Computed values

With HSE, we obtain for a (001)-oriented surface of diamond cubic Si (12.2 Å layer with hydrogen surface passivation) a calculated band gap of 1.76 eV. In experiments on bulk Si (Fd-3m), the band gap is 1.1 eV (bulk).
With rev-vdW-DF2, we obtain for the (111) surface of VIr3 in Pm-3m (4.4 Å film) a calculated band gap of 0.00 eV.
With RPBE, we obtain for a (001)-oriented surface of Co in Fm-3m (film thickness 19.1 Å) a calculated band gap of 0.00 eV. Measurements on bulk Co (A1, Fm-3m) find a band gap of 0 eV (metallic, no gap).
With revPBE, we obtain for IrMoO5 in Amm2 a calculated band gap of 0.00 eV.